* gaseous WCl(OH), name: chloro(hydroxo)tungsten: r2SCAN-D4//ωB97X-D3(BJ) (remark: a ground state's spin is unsure) electronic energy of the S = 2 state relative to the S = 1 state -0.24 eV
* gaseous Ti(C5Me5)⁻, triplet, anion of: (pentamethylcyclopentadienyl)titanium: B2GP-PLYP-D3(BJ)//ωB97X-D3(BJ) (remark: a ground state's spin is unsure) electronic energy of the S = 2 state relative to the S = 1 state 0.41 eV
* gaseous Co(acac)2⁻, triplet, anion of: bis(acetylacetonato)cobalt: B2GP-PLYP-D3(BJ)//ωB97X-D3(BJ) (remark: a ground state's spin is unsure; spin-contaminated; an electronic state is unsure) electronic energy of the S = 2 state relative to the S = 1 state -0.75 eV
* gaseous RuF3⁺, triplet, cation of: ruthenium trifluoride: r2SCAN-D4//ωB97X-D3(BJ) (remark: a ground state's spin is unsure) electronic energy of the S = 2 state relative to the S = 1 state -0.10 eV